Calculated properties

Compound	Case	Theory	Zero-point energy [eV]
gaseous Bi(SiH3)3⁺	doublet, cation of: tris(silyl)bismuth	ωB97X-D3(BJ)	2.053